Computed values

rev-vdW-DF2 run on transition state for diffusion of C into the N-terminated ε-TaN(10-11) surface, C at 1.2 at./nm², between its strongest binding sites on the surface and within 2.15 Å below it (remark: rough, as the saddle is mainly a motion of other atoms) finished: lower of the two C vibrational frequencies perpendicular to the path (host atoms fixed) = 492 1/cm, higher frequency of the two C modes orthogonal to the reaction coordinate in a rigid host = 909 1/cm